Calculated properties

[hybrid DFT (HSE06)] beryllium silicon nitride [P4̄m2]: computed smallest direct gap = 4.92 eV, density ρ = 3.29 g/cm^3, ΔE vs. competing phases = 10 meV/atom [observed: BeSiN2 (wurtzite, P63mc): density = 3.24 g/cm³ (X-ray density)]
[DFT (r2SCAN)] Ca₂NaO₄Sc [Cmmm], temperature: 300, grain: 20: r2SCAN Boltzmann-transport lattice thermal conductivity κl along the best-conducting direction at 300 K = 12.40 W/(m K), isotopically pure average lattice thermal conductivity at 300 K (r2SCAN, BTE) = 10.53 W/(m K), 4ph scattering rate Γ_4ph normalised by the total rate for heat-carrying modes at 300 K (BTE with r2SCAN force constants) = 10.4 %, r2SCAN BTE mean free path Λ50 at 50% thermal conductivity accumulation at 300 K = 38.1 nm, lattice thermal conductivity along the a axis at 300 K from the Boltzmann transport equation with r2SCAN = 9.71 W/(m K), phonon thermal conductivity along b at 300 K from r²SCAN Boltzmann transport calculations = 9.30 W/(m K)
[r2SCAN+rVV10] scandium oxyiodide [C2/m]: shear elastic modulus = 21 GPa, Young's modulus = 52 GPa
[r2SCAN+U] CdMn7In16O32 [Cm]: magnetic moment per atom = 0.1 μ_B/atom